brownmillerite Sr$_2$In$_2$O$_5$ (010) surface (Ima2) by DFT-PBEsol -> valence band maximum below the vacuum level 5.62 eV
monoclinic BeSiAsP (010) surface (Cc) by DFT-r2SCAN -> valence band maximum below the vacuum level 5.61 eV
orthorhombic Pb$_3$O$_2$Se (110) surface (Cmcm) by DFT-r2SCAN -> valence band maximum below the vacuum level 4.35 eV
phenacite-type germanium nitride (11$\bar{2}$0) surface by DFT-r2SCAN -> valence band maximum below the vacuum level 5.44 eV
orthorhombic Tb$_3$AlS$_6$ (110) surface (Cmc2$_1$) by r²SCAN+rVV10 (remark: 4f levels left out) -> valence band maximum below the vacuum level 5.16 eV
rhombohedral dysprosium oxyfluoride (0001) surface by DFT-r2SCAN (remark: 4f levels left out) -> valence band maximum below the vacuum level 6.72 eV
sinoite (disilicon dinitride oxide), (110) surface by r²SCAN+rVV10 -> valence band maximum below the vacuum level 6.93 eV
cubic Hg$_3$BeSe$_4$ (100) surface (P$\bar{4}$3m) by DFT-r2SCAN -> valence band maximum below the vacuum level 5.48 eV